PBE+U run on Cd1 F12 V2 in #122 finished: magnetic moment = 0.00 μB/atom